{"formula": "cubic V₆GaSn", "sg": "Pm3̄, no. 200", "xc": "r2SCAN meta-GGA", "cell volume per atom [Å³ per atom]": 14.9}
{"formula": "Fe-langasite Sr₃Fe₃TaSi₂O₁₄", "xc": "PBE0", "remark": "the magnetic order is undecided", "largest local moment [μB]": 3.85, "saturation magnetisation μ_0M_s [T]": 0.19, "energy change from FM to the most stable non-FM ordering [meV per magnetic atom]": -18}
{"formula": "tetragonal Rh₂ZnGa", "sg": "P4/mmm, no. 123", "xc": "r2SCAN meta-GGA", "total magnetic moment per atom [Bohr magnetons per atom]": 0.00}
{"formula": "monoclinic NaPH₂ (010)", "sg": "C2/c, no. 15", "xc": "r2SCAN+rVV10", "IP [eV]": 4.45}